PBE run on BiInGa2O6 (space group R3) finished: volume = 12 Å³ per atom
PBE run on rhombohedral BaTiO3 (space group R3m), biaxially strained by -1.6% in the (10-10) plane finished: lowest optical phonon at the zone centre (negative if imaginary) = 141.8 cm⁻¹
WC run on Mg3PAs (space group Pmm2) finished: volume = 23 Å³ per atom
rigid-ion Morse (force field) run on Ba3Ti2SnO9 (space group Amm2), uniaxial strain ∥ [001]: +2.4% (remark: doubtful) finished: energy relative to the unstrained cell = 5.387 meV/atom, uniaxial stress, positive in tension = 5.393 GPa